formula  symmetry  method  intrinsic σ/τ at 900 K [×10¹⁸ per Ω m s]
Ba5P4  Cmce  HSE06 + spin-orbit coupling  0.0010